When monoclinic Sb₂TeSe₂ (P2₁/m) is calculated with r2SCAN+rVV10, the density is 5.77 g/cm³ and the energy above competing phases is 21 meV/atom.
When Na2NpF6 (P321) is calculated with r2SCAN+rVV10 (remark: the magnetic order is undecided), the largest atomic moment is 2.58 μB, the magnetisation is 0.32 T and the lead of parallel spins over the best other order is 0.0 meV per magnetic atom.